## GaHf$_{4}$N$_{2}$Zn (space group P-6m2), uniaxial strain ε = +2% along [11-20]
r²SCAN results
volume per atom: 15.5 Å3/atom

## CMn2 (space group C2/m, monoclinic), moments alternating up-down-up-down
r²SCAN results
density of states N(E) averaged over approximately E$_{F}$ ± 0.4 eV: 0.556 states/eV per atom
highest spin magnetic moment among all atomic sites: 2.745 μ_B

## manganese(III) sulfide (Mn$_{2}$S$_{3}$) (space group R-3c), (0001)-plane biaxial strain: -1.5%
GGA-PBEsol results
density of states N(E) averaged over approximately E$_{F}$ ± 0.2 eV: 0.521 states/eV per atom
highest spin magnetic moment among all atomic sites: 2.022 μ_B
strain-induced change in total energy: 3.802 meV atom⁻¹
average in-plane stress (tensile positive): -2.681 GPa

## C$_{36}$H$_{32}$O$_{4}$ (space group P-1), pressurized to 3 GPa
PBEsol0 results
calculated energy gap: 4.80 eV

## Ag$_{2}$CuIn$_{2}$ (space group I4mm)
vdW-DF3-opt1 results
volume per atom: 18.4 Å3/atom

## AlAs$_{3}$Ga$_{2}$ (space group I-4m2), (001)-plane biaxial strain: -1.2%
r²SCAN results
strain-induced change in total energy: 2.685 meV atom⁻¹
average in-plane stress (tensile positive): -1.538 GPa

## Mg2CdSn3O6 (space group Cm)
revTPSS results
remark: doubtful: it includes the strain energy of another functional's geometry
formation energy: -1.69 eV per atom

## Ag$_{5}$Cl$_{4}$H (space group I4/mmm)
r²SCAN results
reciprocal of the direction-averaged inverse hole effective mass: 0.717 mₑ

## Hf$_{2}$Se$_{3}$Te$_{3}$Ti (space group Cm)
r²SCAN+rVV10 results
calculated energy gap: 0.00 eV

## Nb$_{2}$TaTe$_{8}$W (space group Imm2)
r²SCAN+rVV10 results
density of states N(E) averaged over approximately E$_{F}$ ± 0.4 eV: 0.617 states/eV per atom

## Pt$_{2}$Se$_{3}$Te$_{3}$Ti (space group P31m), (0001)-plane biaxial strain: -1.2%
r²SCAN-L results
calculated direct gap E$_{g}$,dir: 0.416 eV

## Nb$_{11}$Ti (space group Immm)
MACE-MPA-0 (machine-learned potential) results
volume per atom: 18.2 Å3/atom